Simulation summary

The reaction O-H* + Ru(tmm)(CO)3 → O-Ru(CO)3(tmm·H)* (Ru(tmm)(CO)3 = tricarbonyl(trimethylenemethane)ruthenium) at a full inhibitor layer of (3-aminopropyl)triethoxysilane (bound by APTES + H* → SiC7H18NO2* + C2H6O; 1.4 per nm²) on amorphous SiO2 with 4.1 OH/nm² (1.45 nm² cell) was studied in r2SCAN+rVV10 (remark: an unconfirmed saddle; one patch of a glass that a learned potential made; the slab has a lower form), where its Bader charge of the reacting O atom at the transition state equals -1.54 e, its Bader charge of the reacting H atom at the transition state equals 0.22 e, its Bader charge of the reacting Ru atom at the transition state equals 0.97 e and its Bader charge of the reacting C atom at the transition state equals -0.23 e.
The reaction [C4H9O3P]H* + MoO2Cl2 → [C4H9O3P]MoO2Cl* + HCl at a full inhibitor layer of butylphosphonic acid (bound by BuPO3H2 + OH* → PC4H10O3* + H2O; 4.7 per nm²) on amorphous Ta2O5 with 4.7 OH per nm² (1.27 nm² cell) was studied in r2SCAN+rVV10 (remark: one patch of a glass that a learned potential made; the slab has a lower form), where its Bader charge of the reacting O atom at the transition state equals -1.50 e, its Bader charge of the reacting H atom at the transition state equals 0.36 e, its Bader charge of the reacting Mo atom at the transition state equals 2.65 e and its Bader charge of the reacting Cl atom at the transition state equals -0.31 e.
Within r2SCAN+rVV10, the reaction O-[C4H12NSi]* + Hf(MeCp)2Me2 → O-Hf(MeCp)2Me* + [C4H12NSi]Me (Hf(MeCp)2Me2 = dimethylbis(methylcyclopentadienyl)hafnium) at a full inhibitor layer of bis(dimethylamino)dimethylsilane (bound by SiMe2(NMe2)2 + H* → SiC4H12N* + C2H7N; 1.7 per nm²), less one molecule per cell, on amorphous HfO2 with 6.7 OH/nm² (1.19 nm² cell) (remark: an unconfirmed saddle; one patch of a glass that a learned potential made; other bonds change too) is found to have a Bader charge of the reacting O atom at the transition state of -1.54 e, a Bader charge of the reacting Si atom at the transition state of 2.97 e, a Bader charge of the reacting Hf atom at the transition state of 2.20 e and a Bader charge of the reacting C atom at the transition state of -0.53 e.
The reaction O-H* + MoO2Cl2 → O-MoO2Cl* + HCl at a full inhibitor layer of acetic acid (bound by AcOH + OH* → C2H3O2* + H2O; 5.4 per nm²), less one molecule per cell, on amorphous Al2O3 with 7.2 OH/nm² (1.11 nm² cell) was studied in r2SCAN+rVV10 (remark: one patch of a glass that a learned potential made; the reference layer relaxed to a lower form; the slab has a lower form), where its Bader charge of the reacting O atom at the transition state equals -1.41 e, its Bader charge of the reacting H atom at the transition state equals 0.48 e, its Bader charge of the reacting Mo atom at the transition state equals 2.58 e and its Bader charge of the reacting Cl atom at the transition state equals -0.55 e.
Within r2SCAN+rVV10, the reaction [C2H3O2]* + Mo(MeCp)(CO)2(NO) → [C2H3O2]Mo(MeCp)(CO)(NO)* + CO (Mo(MeCp)(CO)2(NO) = dicarbonyl(methylcyclopentadienyl)(nitrosyl)molybdenum) at a full inhibitor layer of acetic acid (bound by AcOH → C2H3O2* + ½ H2; 7.4 per nm²), less one molecule per cell, on bare W(110) (1.48 nm² cell) (remark: an unconfirmed saddle) is found to have a Bader charge of the reacting O atom at the transition state of -1.26 e, a Bader charge of the reacting Mo atom at the transition state of 1.59 e and a Bader charge of the reacting C atom at the transition state of 0.97 e.
The reaction O-[C3H9Si]* + HfCl4 → O-HfCl3* + [C3H9Si]Cl at a full inhibitor layer of (dimethylamino)trimethylsilane (bound by SiMe3(NMe2) + H* → SiC3H9* + C2H7N; 3.0 per nm²), less one molecule per cell, on hydroxylated monoclinic ZrO2(-111) facet bearing 4.5 bridging OH groups per square nanometer (1.33 nm² cell) was studied in r2SCAN+rVV10, where its Bader charge of the reacting O atom at the transition state equals -1.29 e, its Bader charge of the reacting Si atom at the transition state equals 2.88 e, its Bader charge of the reacting Hf atom at the transition state equals 2.56 e and its Bader charge of the reacting Cl atom at the transition state equals -0.73 e.
Within r2SCAN+rVV10, the reaction Si(nBu)(OH)3 → C4H11O3Si* + H* (by O-H scission; Si(nBu)(OH)3 = butyltrihydroxysilane) on bare Cu(111) slab (0.88 nm² cell) (remark: crowded by its periodic images) is found to have a Bader charge of the reacting O atom at the transition state of -1.41 e and a Bader charge of the reacting H atom at the transition state of 0.08 e.
The reaction O-H* + Si2Cl6 → O-Si(SiCl3)Cl2* + HCl (first ligand exchange; SiCl3 = trichlorosilyl) on amorphous InGaZnO4 with 6.9 OH/nm² (1.16 nm² cell) was studied in r2SCAN+rVV10 (remark: one patch of a glass that a learned potential made), where its Bader charge of the reacting O atom at the transition state equals -1.47 e, its Bader charge of the reacting H atom at the transition state equals 0.62 e, its Bader charge of the reacting Si atom at the transition state equals 2.23 e and its Bader charge of the reacting Cl atom at the transition state equals -0.69 e.
Within r2SCAN+rVV10, the reaction O-H* + Ru(EtCp)2 → O-Ru(EtCp)* + EtCpH (Ru(EtCp)2 = bis(ethylcyclopentadienyl)ruthenium) at a full inhibitor layer of pyridine (bound by pyridine + H* → C5H6N*; 1.4 per nm²) on amorphous TiO2 with 4.1 OH/nm² (1.46 nm² cell) (remark: one patch of a glass that a learned potential made; the reference layer relaxed to a lower form) is found to have a Bader charge of the reacting O atom at the transition state of -1.10 e, a Bader charge of the reacting H atom at the transition state of 0.41 e, a Bader charge of the reacting Ru atom at the transition state of 0.82 e and a Bader charge of the reacting C atom at the transition state of -0.18 e.